We ran r²SCAN+rVV10 on CaCu2SnGeTe4 [R3m] and found that its D_calc is 6.13 g cm⁻³, its energy relative to the most stable decomposition products is 101 meV per atom and its cohesive energy of the solid is 3.54 eV atom⁻¹.

We ran DFT-r2SCAN on NdZn3Pb [I4mm] and found that its D_calc is 8.56 g cm⁻³, its energy relative to the most stable decomposition products is 69 meV per atom and its total DOS at the Fermi energy is 0.22 per eV per atom.

When Fe3CoSi4 [R3] is calculated with DFT-r2SCAN, the D_calc is 6.52 g cm⁻³, the energy relative to the most stable decomposition products is -2 meV per atom, the cohesive energy of the solid is 5.01 eV atom⁻¹ and the total DOS at the Fermi energy is 0.40 per eV per atom.

When Sc3ZrN4 [Pm-3m] is calculated with DFT-r2SCAN, the D_calc is 5.07 g cm⁻³, the energy relative to the most stable decomposition products is -3 meV per atom and the total DOS at the Fermi energy is 0.13 per eV per atom.

When CsInTe2 [C2/c] is calculated with r²SCAN+rVV10, the D_calc is 4.85 g cm⁻³, the energy relative to the most stable decomposition products is 38 meV per atom and the cohesive energy of the solid is 2.97 eV atom⁻¹.

When Be4SiAs [Cmmm] is calculated with DFT-r2SCAN, the D_calc is 2.60 g cm⁻³, the energy relative to the most stable decomposition products is 623 meV per atom, the cohesive energy of the solid is 3.27 eV atom⁻¹ and the total DOS at the Fermi energy is 0.23 per eV per atom.

When YZr2Co2NiSb3 [P3m1] is calculated with DFT-r2SCAN, the D_calc is 7.73 g cm⁻³, the energy relative to the most stable decomposition products is 18 meV per atom and the cohesive energy of the solid is 4.96 eV atom⁻¹.

We ran r²SCAN+rVV10 on GaSb3O6 [P2_1] and found that its D_calc is 5.53 g cm⁻³, its energy relative to the most stable decomposition products is 73 meV per atom and its cohesive energy of the solid is 4.40 eV atom⁻¹.

We ran DFT-r2SCAN on InGaF6 [Fm-3m] and found that its D_calc is 4.01 g cm⁻³, its energy relative to the most stable decomposition products is 27 meV per atom and its cohesive energy of the solid is 4.11 eV atom⁻¹.

When monoclinic GaAlO3 [C2/m] is calculated with DFT-r2SCAN, the D_calc is 4.89 g cm⁻³, the energy relative to the most stable decomposition products is 2 meV per atom and the cohesive energy of the solid is 5.69 eV atom⁻¹.

We ran DFT-r2SCAN on Lu5TiPt6 [Amm2] and found that its D_calc is 14.54 g cm⁻³, its energy relative to the most stable decomposition products is 41 meV per atom, its cohesive energy of the solid is 6.31 eV atom⁻¹ and its total DOS at the Fermi energy is 0.68 per eV per atom.

As measured, CuInS2 (chalcopyrite, I-42d) has a density of 4.75 g/cm³. We ran DFT-r2SCAN on CuAu-ordered CuInS2 [P-4m2] and found that its D_calc is 4.74 g cm⁻³, its energy relative to the most stable decomposition products is -42 meV per atom and its cohesive energy of the solid is 3.69 eV atom⁻¹.